Calculated properties

| Formula | System | Method | Remark | Result |
|---|---|---|---|---|
| the aqueous cleavage of the Si-O bond of SiF3-OSi(OH)3 (a cluster model of SiO2) by water (helped by NH4⁺) | 3 further explicit waters, etchant at 1 mol/L, associative path | ωB97M-V/SMD//B3LYP-D4 | this method missed its lab check | electronic energy of the entrance-channel complex relative to the separated-reactant asymptote -53.3 kJ/mol; electronic energy of the first transition state (Si-O bond formation) relative to the separated reactants -46.2 kJ/mol; electronic energy of adduct IM1 with respect to the separated reactants -61.9 kJ/mol; ΔE(TS2, H transfer) relative to separated reactants -52.2 kJ/mol; electronic energy of the second reaction intermediate (adduct) measured from the reactants at infinite separation -69.7 kJ/mol; relative electronic energy of TS3 (H transfer, separated reactants set to zero) -34.7 kJ/mol |
| aqueous cleavage of the Sn-O bond of Sn(OH)3-OZn(OH)(H2O)2 (a cluster model of an oxide of In, Ga, Zn or Sn, such as IGZO or ITO) by OH⁻ | microsolvated by 3 additional H2O, c(etchant) = 1 mol/L, bond hydrolysis | ωB97M-V/SMD//B3LYP-D4 | this method missed its lab check; includes the metal's uptake of water; the metal may hold too few waters; forms with a further bridge, which can be much lower, were left out | electronic energy of the entrance-channel complex relative to the separated-reactant asymptote -214.6 kJ/mol; ΔE‡ for Sn–O cleavage relative to separated reactants -154.5 kJ/mol; ΔE_elec of the product complex vs. separated reactants -187.4 kJ/mol |
| HF-induced splitting of GeCl3-OGeH3 (GeO2 model cluster) at its Ge–O bond with H3O⁺ as co-reactant under aqueous conditions | 1 M pre-complexed etchant, +3 explicit H2O, associative route | ωB97M-V/SMD//B3LYP-D4 | this method missed its lab check | electronic energy of the entrance-channel complex relative to the separated-reactant asymptote -35.8 kJ/mol; ΔE_elec of TS1 (Ge–F formation, H transfer) vs. separated reactants -24.0 kJ/mol; electronic energy of adduct IM1 with respect to the separated reactants -41.5 kJ/mol; ΔE(TS2, H transfer) relative to separated reactants -33.2 kJ/mol; electronic energy of the second reaction intermediate (adduct) measured from the reactants at infinite separation -39.7 kJ/mol; electronic energy of the third transition state relative to the separated reactants (Ge-O forms and H transfer) -32.4 kJ/mol |
| the aqueous cleavage of the Ga-As bond of Ga(OH)2(H2O)-AsH2 (a cluster model of GaAs) by HBr | 3 further explicit waters, etchant at 1 mol/L, its parts already together, a path on which the metal first binds the new group | ωB97M-V/SMD//B3LYP-D4 | this method missed its lab check; includes the metal's uptake of water; the metal may hold too few waters | electronic energy of the entrance-channel complex relative to the separated-reactant asymptote -99.2 kJ/mol; electronic energy of the first transition state (Ga-Br bond formation) relative to the separated reactants -83.8 kJ/mol; ΔEel(INT1, bond intact, new non-aqua ligand on the metal) vs. separated reactants -108.1 kJ/mol; ΔE(TS2, H transfer) relative to separated reactants -23.4 kJ/mol; second-intermediate electronic energy (bond not yet cleaved, incoming non-water group coordinated to the metal, zero at infinitely separated reactants) -59.0 kJ/mol; ΔE(TS3, Ga–As cleavage) relative to isolated reactants -73.6 kJ/mol |
| Si-N bond breaking by HF(aq) in SiCN modeled as a Si(CH3)(NH2)2-NHSiH3 cluster | associative attack at 1 molar etchant, with 3 more water molecules included explicitly | ωB97M-V/SMD//B3LYP-D4 | this method missed its lab check | electronic energy of the entrance-channel complex relative to the separated-reactant asymptote -63.8 kJ/mol; electronic energy of the first transition state (Si-O bond formation) relative to the separated reactants -41.4 kJ/mol; electronic energy of adduct IM1 with respect to the separated reactants -64.2 kJ/mol; electronic energy of TS2 (2 H transfers) relative to the separated reactants -42.1 kJ/mol; electronic energy of the second reaction intermediate (adduct) measured from the reactants at infinite separation -69.3 kJ/mol; electronic energy of the third transition state (2 hydrogen transfers) with respect to the isolated reactants -56.9 kJ/mol |
| wet-etch step in which aqueous H3O⁺ cleaves the Si-Si bond of the Si cluster model Si(SiH3)(OH)2-SiH3 by acid hydrolysis | reactants plus 3 explicit H2O, etchant conc. 1 M, direct non-adduct route | ωB97M-V/SMD//B3LYP-D4 | this method missed its lab check; probably too high, as the hydronium must stay beside the bond | electronic energy of the entrance-channel complex relative to the separated-reactant asymptote -34.2 kJ/mol; electronic energy of the transition state relative to the separated reactants (Si-O forms, Si-Si breaks and 3 H transfers) 69.4 kJ/mol; ΔE_elec of the product complex vs. separated reactants -133.0 kJ/mol |
| ethylenediamine-assisted hydrolysis of the Si–O bond in the low-k organosilicate cluster model Si(CH3)(OH)2–OSiH3 in aqueous solution | associative attack at 1 molar etchant, with 3 more water molecules included explicitly | ωB97M-V/SMD//B3LYP-D4 | this method missed its lab check | electronic energy of the entrance-channel complex relative to the separated-reactant asymptote -59.1 kJ/mol; electronic energy of the first transition state (Si–O bond formation with 2 hydrogen transfers) with respect to the isolated reactants -4.6 kJ/mol; electronic energy of the adduct intermediate relative to the separated reactants -28.7 kJ/mol; ΔE(TS2, Si–O cleavage) relative to separated reactants -10.9 kJ/mol; ΔE_elec of the product complex vs. separated reactants -52.6 kJ/mol |
| Si–N bond cleavage in the silicon nitride cluster model Si(NH2)3-NHSiH3 by two HF molecules in aqueous solution | 1 M pre-complexed etchant, +3 explicit H2O, associative route | ωB97M-V/SMD//B3LYP-D4 | this method missed its lab check | electronic energy of the entrance-channel complex relative to the separated-reactant asymptote -80.1 kJ/mol; electronic energy of the first transition state (Si-F bond formation) relative to the separated reactants -58.8 kJ/mol; electronic energy of adduct IM1 with respect to the separated reactants -122.2 kJ/mol; electronic energy of TS2 (2 H transfers) relative to the separated reactants -110.4 kJ/mol; electronic energy of the second reaction intermediate (adduct) measured from the reactants at infinite separation -162.2 kJ/mol; ΔEel(TS3, Si–F formation) vs. separated reactants -131.2 kJ/mol |
| the aqueous cleavage of the Si-F bond of Si(OH)2F-F by acid hydrolysis with H3O⁺ | 3 further explicit waters, etchant at 1 mol/L, associative path | ωB97M-V/SMD//B3LYP-D4 | this method missed its lab check; probably too high, as the hydronium must stay beside the bond | electronic energy of the entrance-channel complex relative to the separated-reactant asymptote -38.9 kJ/mol; electronic energy of the first transition state (Si-O bond formation) relative to the separated reactants -13.2 kJ/mol; electronic energy of adduct IM1 with respect to the separated reactants -23.0 kJ/mol; electronic energy of TS2 (2 H transfers) relative to the separated reactants 15.0 kJ/mol; electronic energy of the second reaction intermediate (adduct) measured from the reactants at infinite separation -16.6 kJ/mol; electronic energy change from the separated reactants to the third transition state, in which the Si–F bond is cleaved and H is transferred 19.5 kJ/mol |
| F⁻-assisted aqueous reaction Si(NHSiH3)3-NH2 + H2O (Si–N cleavage, silicon nitride cluster model) | associative attack at 1 molar etchant, with 3 more water molecules included explicitly | ωB97M-V/SMD//B3LYP-D4 | this method missed its lab check | electronic energy of the entrance-channel complex relative to the separated-reactant asymptote -45.1 kJ/mol; electronic energy of the first transition state (Si-O bond formation) relative to the separated reactants 30.7 kJ/mol; electronic energy of the adduct intermediate relative to the separated reactants -74.3 kJ/mol; ΔE(TS2, Si–N cleavage) relative to separated reactants -67.2 kJ/mol; ΔE_elec of the product complex vs. separated reactants -92.6 kJ/mol |
| breaking of the Si-N bond by OH⁻(aq) in SiN_x modeled as the cluster Si(OH)3-NH2 | 1 further explicit water, etchant at 1 mol/L, associative path | ωB97M-V/SMD//B3LYP-D4 | this method missed its lab check; with so few waters the separated reactants lie too high, so the etchant seems too reactive | electronic energy of the entrance-channel complex relative to the separated-reactant asymptote -76.8 kJ/mol; ΔE_elec of TS1 (Si–O formation, H transfer) vs. separated reactants -29.6 kJ/mol; electronic energy of adduct IM1 with respect to the separated reactants -67.0 kJ/mol; ΔE(TS2, H transfer) relative to separated reactants -46.1 kJ/mol; electronic energy of the second reaction intermediate (adduct) measured from the reactants at infinite separation -76.6 kJ/mol; relative electronic energy of TS3 (H transfer, separated reactants set to zero) -69.8 kJ/mol |
| silicon–bromine bond cleavage by HF in aqueous media on a halogen-etched silicon surface modeled as a Si(SiH3)3–Br cluster | 1 further explicit water, etchant at 1 mol/L, associative path | ωB97M-V/SMD//B3LYP-D4 | this method missed its lab check | electronic energy of the entrance-channel complex relative to the separated-reactant asymptote -14.6 kJ/mol; ΔE_elec of TS1 (Si–F formation, H transfer) vs. separated reactants -8.7 kJ/mol; electronic energy of the adduct intermediate relative to the separated reactants -21.6 kJ/mol; ΔE_elec of the product complex vs. separated reactants -32.2 kJ/mol |